First-principles data

| compound | case | functional | remark | result |
|---|---|---|---|---|
| a shorted capacitor of tetragonal (P4mm) PbTiO3 (001) between Ag(001) electrodes | 17 cation planes thick, ending in PbO, fcc Ag strained to fit the film, abrupt single-domain model | RPBE on r2SCAN+rVV10 geometries | the same calculation in HSE06 missed its lab check; the electrode is strained by up to 5.0%; sensitive to the k-mesh; a band edge is near the Fermi level in r2SCAN+rVV10, so carriers may spill into the film | electron barrier (interface that the polarization points away from) 1.39 eV; electron barrier (interface that the polarization points toward) 0.02 eV; hole barrier (interface that the polarization points away from) 0.31 eV; hole barrier (interface that the polarization points toward) 1.69 eV |
| Ru/o-Hf$_{0.5}$Zr$_{0.5}$O$_2$/Ru stack in short circuit ((111)-oriented Pca2_1 film, (0001)-oriented metal) | 6 cation planes thick, ordered alloy, hcp Ru strained to fit the film, abrupt single-domain model, polarization counted from cubic fluorite, with 1 O removed for each outermost cation at its top interface, polarized toward the top interface | TASK on r2SCAN+rVV10 geometries | the same calculation in HSE06 missed its lab check | electron barrier (interface that the polarization points away from) 2.07 eV; electron barrier (interface that the polarization points toward) 1.66 eV; hole barrier (interface that the polarization points away from) 3.23 eV; hole barrier (interface that the polarization points toward) 3.65 eV |
| short-circuited Al(111)/wurtzite Al$_{0.67}$Sc$_{0.33}$N(0001)/Al(111) capacitor | 8 cation planes thick, ordered alloy with zigzag chains of the rarer cation, fcc Al strained to fit the film, abrupt single-domain model, with 1/3 O added for each outermost cation at its top interface, polarized away from the top interface | LDA on r2SCAN+rVV10 geometries | the same calculation in HSE06 missed its lab check; an electrode reconstructed | electron barrier (interface that the polarization points away from) 1.47 eV; electron barrier (interface that the polarization points toward) 0.66 eV; hole barrier (interface that the polarization points away from) 1.05 eV; hole barrier (interface that the polarization points toward) 1.86 eV |
| CoSi$_2$/GaN/CoSi$_2$ stack in short circuit ((0001)-oriented wurtzite film, Si-terminated (111) electrodes) | 8 cation planes thick, fluorite-type CoSi2 strained to fit the film, abrupt single-domain model | RPBE on r2SCAN+rVV10 geometries | the same calculation in HSE06 missed its lab check; an electrode reconstructed; a band edge is near the Fermi level in r2SCAN+rVV10, so carriers may spill into the film; in GaN, electron barriers came out too high and hole barriers too low | electron barrier (interface that the polarization points away from) 0.09 eV; electron barrier (interface that the polarization points toward) 0.93 eV; hole barrier (interface that the polarization points away from) 1.91 eV; hole barrier (interface that the polarization points toward) 1.06 eV |
| short-circuited W(110)/wurtzite AlN(0001)/W(110) capacitor | 10 cation planes thick, bcc W strained to fit the film, abrupt single-domain model | r2SCAN+rVV10 | the same calculation in HSE06 missed its lab check | electron barrier (interface that the polarization points away from) 2.10 eV; electron barrier (interface that the polarization points toward) 2.98 eV; hole barrier (interface that the polarization points away from) 2.85 eV; hole barrier (interface that the polarization points toward) 1.97 eV |
| a shorted capacitor of wurtzite GaN (0001) between Zr(0001) electrodes | 8 cation planes thick, hcp Zr strained to fit the film, single domain | HSE06 band edges on the r2SCAN+rVV10 line-up | this method missed its lab check; an electrode reconstructed; an interface reacted; in GaN, electron barriers came out too high and hole barriers too low | electron barrier (interface that the polarization points away from) 0.89 eV; electron barrier (interface that the polarization points toward) 2.21 eV; hole barrier (interface that the polarization points away from) 2.33 eV; hole barrier (interface that the polarization points toward) 1.01 eV |
| TiN/Al$_{0.67}$Sc$_{0.33}$N/TiN stack in short circuit ((0001)-oriented wurtzite film, Ti-terminated (111) electrodes) | 8 cation planes thick, ordered alloy with zigzag chains of the rarer cation, rock-salt TiN strained to fit the film, abrupt single-domain model, with 1/3 N removed for each outermost cation at its top interface, polarized away from the top interface | PBEsol on r2SCAN+rVV10 geometries | the same calculation in HSE06 missed its lab check; the electrode is strained by up to 5.6%; a band edge may be pinned at the Fermi level | electron barrier (interface that the polarization points away from) 0.27 eV; electron barrier (interface that the polarization points toward) 1.54 eV; hole barrier (interface that the polarization points away from) 2.63 eV; hole barrier (interface that the polarization points toward) 1.36 eV |
| short-circuited Ir(111)/wurtzite AlN(0001)/Ir(111) capacitor | 8 cation planes thick, fcc Ir strained to fit the film, abrupt single-domain model | RPBE on r2SCAN+rVV10 geometries | the same calculation in HSE06 missed its lab check | electron barrier (interface that the polarization points away from) 2.78 eV; electron barrier (interface that the polarization points toward) 2.99 eV; hole barrier (interface that the polarization points away from) 1.57 eV; hole barrier (interface that the polarization points toward) 1.35 eV |
| metal-ferroelectric-metal stack of (001)-oriented Pca2_1 Hf$_{0.5}$Zr$_{0.5}$O$_2$ and Mo(001) electrodes at zero bias | 8 cation planes thick, ordered alloy, bcc Mo strained to fit the film, abrupt single-domain model, polarization counted from cubic fluorite | LDA on r2SCAN+rVV10 geometries | the same calculation in HSE06 missed its lab check; the electrode is strained by up to 5.6% | electron barrier (interface that the polarization points away from) 1.21 eV; electron barrier (interface that the polarization points toward) 1.46 eV; hole barrier (interface that the polarization points away from) 2.78 eV; hole barrier (interface that the polarization points toward) 2.53 eV |
| short-circuited Pt(001)/PbTiO$_3$(001)/Pt(001) capacitor with a tetragonal P4mm film | 13 cation planes thick, ending in TiO2, fcc Pt strained to fit the film, abrupt single-domain model | HSE06 band edges on the r2SCAN+rVV10 line-up | this method missed its lab check; a band edge is near the Fermi level in r2SCAN+rVV10, so carriers may spill into the film | electron barrier (interface that the polarization points away from) 1.27 eV; electron barrier (interface that the polarization points toward) 0.74 eV; hole barrier (interface that the polarization points away from) 1.65 eV; hole barrier (interface that the polarization points toward) 2.18 eV |
| shorted FeCAP made of (001)-oriented Pca21 HfO$_2$ and (111)-oriented, titanium-terminated TiN electrodes | 6 cation planes thick, rock-salt TiN strained to fit the film, abrupt single-domain model, polarization counted from cubic fluorite | PBEsol with a finer k-mesh on r2SCAN+rVV10 geometries | the same calculation in HSE06 missed its lab check; the film is so thin that its interfaces distort its middle | electron barrier (interface that the polarization points away from) 0.94 eV; electron barrier (interface that the polarization points toward) 1.04 eV; hole barrier (interface that the polarization points away from) 3.42 eV; hole barrier (interface that the polarization points toward) 3.33 eV |
| short-circuited Ir(001)/KNbO$_3$(001)/Ir(001) capacitor with a tetragonal P4mm film | 17 cation planes thick, ending in NbO2, fcc Ir strained to fit the film, abrupt single-domain model | TASK on r2SCAN+rVV10 geometries | the same calculation in HSE06 missed its lab check; sensitive to the k-mesh; carriers spilled into the film in r2SCAN+rVV10, so barriers and fields reflect a pinned band edge, not the interface | electron barrier (interface that the polarization points away from) 0.33 eV; electron barrier (interface that the polarization points toward) -0.55 eV; hole barrier (interface that the polarization points away from) 2.11 eV; hole barrier (interface that the polarization points toward) 2.99 eV |
| a shorted capacitor of tetragonal (P4mm) KNbO3 (001) between Al(001) electrodes | 17 cation planes thick, ending in KO, fcc Al strained to fit the film, abrupt single-domain model | r2SCAN+rVV10 | the same calculation in HSE06 missed its lab check; an electrode reconstructed; sensitive to the k-mesh; carriers spilled into the film in r2SCAN+rVV10, so barriers and fields reflect a pinned band edge, not the interface | electron barrier (interface that the polarization points away from) -0.17 eV; electron barrier (interface that the polarization points toward) -0.42 eV; hole barrier (interface that the polarization points away from) 2.14 eV; hole barrier (interface that the polarization points toward) 2.39 eV |
| a shorted capacitor of wurtzite Al0.67Sc0.33N (0001) between V(001) electrodes | 8 cation planes thick, ordered alloy with zigzag chains of the rarer cation, bcc V strained to fit the film, single domain | PBEsol with a finer k-mesh on r2SCAN+rVV10 geometries | the same calculation in HSE06 missed its lab check; the electrode is strained by up to 5.4%; an interface reacted; a band edge is near the Fermi level in r2SCAN+rVV10, so carriers may spill into the film | electron barrier (interface that the polarization points away from) 0.82 eV; electron barrier (interface that the polarization points toward) 0.09 eV; hole barrier (interface that the polarization points away from) 1.81 eV; hole barrier (interface that the polarization points toward) 2.53 eV |
| short-circuited Mo(110)/wurtzite Al$_{0.67}$Sc$_{0.33}$N(0001)/Mo(110) capacitor | 8 cation planes thick, ordered alloy with zigzag chains of the rarer cation, bcc Mo strained to fit the film, abrupt single-domain model, with 2/3 N added for each outermost cation at its top interface, polarized toward the top interface | RPBE on r2SCAN+rVV10 geometries | the same calculation in HSE06 missed its lab check | electron barrier (interface that the polarization points away from) 0.92 eV; electron barrier (interface that the polarization points toward) 1.46 eV; hole barrier (interface that the polarization points away from) 2.10 eV; hole barrier (interface that the polarization points toward) 1.56 eV |
| a shorted capacitor of polar (Pca21) ZrO2 (001) between Al(111) electrodes | 8 cation planes thick, fcc Al strained to fit the film, abrupt single-domain model, polarization counted from cubic fluorite | LDA on r2SCAN+rVV10 geometries | the same calculation in HSE06 missed its lab check; the electrode is strained by up to 6.5% | electron barrier (interface that the polarization points away from) 1.09 eV; electron barrier (interface that the polarization points toward) 1.18 eV; hole barrier (interface that the polarization points away from) 2.68 eV; hole barrier (interface that the polarization points toward) 2.59 eV |
| t-ZrO$_2$(100) (space group P42/nmc) between Ti-terminated TiN(111) electrodes in short circuit | 8 cation planes thick, clamped to the polar phase's lattice, pseudocubic indices, fourfold axis in the plane along the polar phase's long axis, rock-salt TiN strained to fit the film, abrupt single-domain model | TASK on r2SCAN+rVV10 geometries | the same calculation in HSE06 missed its lab check; a band edge is near the Fermi level in r2SCAN+rVV10, so carriers may spill into the film | electron barrier (mean of both interfaces) 0.38 eV; hole barrier (mean of both interfaces) 4.96 eV |
| short-circuited Hf(0001)/wurtzite AlN(0001)/Hf(0001) capacitor | 8 cation planes thick, hcp Hf strained to fit the film, single domain | PBEsol in Quantum ESPRESSO on r2SCAN+rVV10 geometries | the same calculation in HSE06 missed its lab check; an interface reacted | electron barrier (interface that the polarization points away from) 1.93 eV; electron barrier (interface that the polarization points toward) 2.33 eV; hole barrier (interface that the polarization points away from) 2.29 eV; hole barrier (interface that the polarization points toward) 1.89 eV |
| shorted FeCAP made of (111)-oriented Pca21 ZrO$_2$ and (0001)-oriented, tungsten-terminated WN electrodes | 6 cation planes thick, NiAs-type WN strained to fit the film, abrupt single-domain model, polarization counted from cubic fluorite | RPBE on r2SCAN+rVV10 geometries | the same calculation in HSE06 missed its lab check | electron barrier (interface that the polarization points away from) 1.05 eV; electron barrier (interface that the polarization points toward) 1.60 eV; hole barrier (interface that the polarization points away from) 2.86 eV; hole barrier (interface that the polarization points toward) 2.31 eV |
| short-circuited Ag(001)/BaTiO$_3$(001)/Ag(001) capacitor with a tetragonal P4mm film | 16 cation planes thick, ending in TiO2 below and BaO above, fcc Ag strained to fit the film, abrupt single-domain model, polarized toward the top interface | HSE06 band edges on the r2SCAN+rVV10 line-up | this method missed its lab check; carriers spilled into the film in r2SCAN+rVV10, so barriers and fields reflect a pinned band edge, not the interface | electron barrier (interface that the polarization points away from) 0.30 eV; electron barrier (interface that the polarization points toward) 0.30 eV; hole barrier (interface that the polarization points away from) 3.03 eV; hole barrier (interface that the polarization points toward) 3.03 eV |
| shorted FeCAP made of (001)-oriented Pca21 Hf$_{0.5}$Zr$_{0.5}$O$_2$ and (111)-oriented, titanium-terminated TiN electrodes | 8 cation planes thick, ordered alloy, rock-salt TiN strained to fit the film, abrupt single-domain model, polarization counted from cubic fluorite, with 1/2 O added for each outermost cation at its top interface, polarized away from the top interface | spin-polarized r2SCAN+rVV10 on geometries relaxed without spin | the same calculation in HSE06 missed its lab check; the film became distorted at an interface | electron barrier (interface that the polarization points away from) 0.65 eV; electron barrier (interface that the polarization points toward) 0.51 eV; hole barrier (interface that the polarization points away from) 3.94 eV; hole barrier (interface that the polarization points toward) 4.07 eV |
| tetragonal-phase (P4mm) BaTiO$_3$(001) with RuO$_2$-terminated SrRuO$_3$(001) top and bottom contacts shorted together | 17 cation planes thick, ending in BaO, cubic perovskite SrRuO3 strained to fit the film, abrupt single-domain model, with La in place of all the outermost cations at its top interface, polarized away from the top interface, reached by spontaneous reversal from the opposite polarity | LDA on r2SCAN+rVV10 geometries | the same calculation in HSE06 missed its lab check; sensitive to spin; a band edge is near the Fermi level in r2SCAN+rVV10, so carriers may spill into the film | electron barrier (interface that the polarization points away from) 0.16 eV; electron barrier (interface that the polarization points toward) -0.08 eV; hole barrier (interface that the polarization points away from) 1.61 eV; hole barrier (interface that the polarization points toward) 1.85 eV |
| short-circuited Hf(0001)/wurtzite Al$_{0.75}$Sc$_{0.25}$N(0001)/Hf(0001) capacitor | 8 cation planes thick, ordered alloy with zigzag chains of the rarer cation, hcp Hf strained to fit the film, single domain | r2SCAN+rVV10 | the same calculation in HSE06 missed its lab check; an interface reacted | electron barrier (interface that the polarization points away from) 1.03 eV; electron barrier (interface that the polarization points toward) 1.84 eV; hole barrier (interface that the polarization points away from) 3.13 eV; hole barrier (interface that the polarization points toward) 2.33 eV |
| short-circuited Au(111)/wurtzite ZnO(0001)/Au(111) capacitor | 8 cation planes thick, fcc Au strained to fit the film, abrupt single-domain model | PBEsol in Quantum ESPRESSO on r2SCAN+rVV10 geometries | the same calculation in HSE06 missed its lab check; an electrode reconstructed; carriers spilled into the film in r2SCAN+rVV10, so barriers and fields reflect a pinned band edge, not the interface | electron barrier (interface that the polarization points away from) 0.22 eV; electron barrier (interface that the polarization points toward) -0.24 eV; hole barrier (interface that the polarization points away from) 0.57 eV; hole barrier (interface that the polarization points toward) 1.03 eV |
| ZrB$_2$(0001)/w-AlN(0001)/ZrB$_2$(0001) junction in short circuit with Zr termination of both electrodes | 8 cation planes thick, AlB2-type ZrB2 strained to fit the film, abrupt single-domain model | PBEsol on r2SCAN+rVV10 geometries | the same calculation in HSE06 missed its lab check | electron barrier (interface that the polarization points away from) 0.35 eV; electron barrier (interface that the polarization points toward) 2.40 eV; hole barrier (interface that the polarization points away from) 3.93 eV; hole barrier (interface that the polarization points toward) 1.88 eV |
| shorted ZrO$_2$-based FeCAP (Pca21 phase, (111) orientation) with CoSi$_2$(111) electrodes terminated by silicon | 6 cation planes thick, fluorite-type CoSi2 strained to fit the film, abrupt single-domain model, polarization counted from cubic fluorite | LDA on r2SCAN+rVV10 geometries | the same calculation in HSE06 missed its lab check | electron barrier (interface that the polarization points away from) 1.06 eV; electron barrier (interface that the polarization points toward) 1.17 eV; hole barrier (interface that the polarization points away from) 2.75 eV; hole barrier (interface that the polarization points toward) 2.64 eV |
| TaC/AlN/TaC stack in short circuit ((0001)-oriented wurtzite film, Ta-terminated (111) electrodes) | 8 cation planes thick, rock-salt TaC strained to fit the film, abrupt single-domain model | HSE06 band edges on the r2SCAN+rVV10 line-up | this method missed its lab check | electron barrier (interface that the polarization points away from) 2.77 eV; electron barrier (interface that the polarization points toward) 1.90 eV; hole barrier (interface that the polarization points away from) 2.87 eV; hole barrier (interface that the polarization points toward) 3.75 eV |
| FE KNbO$_3$ (tetragonal, P4mm, (001) orientation) between the Ni-terminated faces of two NiAl(001) electrodes shorted together | 17 cation planes thick, ending in KO, CsCl-type NiAl strained to fit the film, abrupt single-domain model | r2SCAN+rVV10 | the same calculation in HSE06 missed its lab check; a band edge is near the Fermi level in r2SCAN+rVV10, so carriers may spill into the film | electron barrier (interface that the polarization points away from) 0.97 eV; electron barrier (interface that the polarization points toward) 0.09 eV; hole barrier (interface that the polarization points away from) 1.00 eV; hole barrier (interface that the polarization points toward) 1.89 eV |
| shorted HfO$_2$-based FeCAP (Pca21 phase, (111) orientation) with VN(111) electrodes terminated by vanadium | 6 cation planes thick, rock-salt VN strained to fit the film, abrupt single-domain model, polarization counted from cubic fluorite | LDA on r2SCAN+rVV10 geometries | the same calculation in HSE06 missed its lab check; the electrode is strained by up to 7.3%; an electrode reconstructed | electron barrier (interface that the polarization points away from) 1.11 eV; electron barrier (interface that the polarization points toward) 1.25 eV; hole barrier (interface that the polarization points away from) 3.18 eV; hole barrier (interface that the polarization points toward) 3.04 eV |
| short-circuited Rh(001)/BaTiO$_3$(001)/Rh(001) capacitor with a tetragonal P4mm film | 17 cation planes thick, ending in BaO, fcc Rh strained to fit the film, abrupt single-domain model | PBEsol on r2SCAN+rVV10 geometries | the same calculation in HSE06 missed its lab check; a band edge may be pinned at the Fermi level | electron barrier (interface that the polarization points away from) 0.23 eV; electron barrier (interface that the polarization points toward) 0.59 eV; hole barrier (interface that the polarization points away from) 1.60 eV; hole barrier (interface that the polarization points toward) 1.25 eV |
| a shorted capacitor of polar (Pca21) HfO2 (001) between VO2-ended SrVO3(001) electrodes | 8 cation planes thick, cubic perovskite SrVO3 strained to fit the film, abrupt single-domain model, polarization counted from cubic fluorite | LDA on r2SCAN+rVV10 geometries | the same calculation in HSE06 missed its lab check; the electrode is strained by up to 7.2%; an electrode reconstructed; sensitive to spin | electron barrier (interface that the polarization points away from) 2.14 eV; electron barrier (interface that the polarization points toward) 2.70 eV; hole barrier (interface that the polarization points away from) 2.20 eV; hole barrier (interface that the polarization points toward) 1.64 eV |
| MoN(0001)/w-AlN(0001)/MoN(0001) junction in short circuit with N termination of both electrodes | 8 cation planes thick, NiAs-type MoN strained to fit the film, abrupt single-domain model | r2SCAN+rVV10 | the same calculation in HSE06 missed its lab check; an electrode reconstructed | electron barrier (interface that the polarization points away from) 3.17 eV; electron barrier (interface that the polarization points toward) 3.94 eV; hole barrier (interface that the polarization points away from) 1.77 eV; hole barrier (interface that the polarization points toward) 1.01 eV |